Crystal, Symmetry, Method, Remark, Energy of mixing from Ag2TiSeTe2 and Ag2TiSTe2 in the Cmc21 structure [meV/atom]
Ag4SSeTe4Ti2, Cm, r2SCAN, doubtful: the cell and its end members may not have kept one structure, 18.62